r²SCAN predicts that MnRhCoZn (space group F-43m) (remark: doubtful) has a lowest optical phonon at the zone centre (negative if imaginary) of 162.3 cm⁻¹. PET-OMat-S (machine-learned potential) predicts that BaNiSn (space group P2_13) has a lowest optical phonon at the zone centre (negative if imaginary) of 40.72 cm⁻¹. GGA-PBEsol gives Hf3Mo2Pd (space group Cmmm) a lowest optical phonon at the zone centre (negative if imaginary) of 86.16 cm⁻¹. PET-MAD-S 1.6 (machine-learned potential) gives MgCd4S3Se2 (space group R3m) a lowest optical phonon at the zone centre (negative if imaginary) of 26.95 cm⁻¹. GGA-PBEsol gives Mn6CN2 (space group P-31m) a lowest optical phonon at the zone centre (negative if imaginary) of 184.0 cm⁻¹. GGA-PBEsol predicts that MgPdAuZn (space group F-43m) has a lowest optical phonon at the zone centre (negative if imaginary) of 96.74 cm⁻¹. GGA-PBEsol gives ZrNbCAs (space group P-3m1) a lowest optical phonon at the zone centre (negative if imaginary) of 113.8 cm⁻¹. GGA-PBEsol gives Sr2Cu (space group C2/m) a lowest optical phonon at the zone centre (negative if imaginary) of 56.61 cm⁻¹.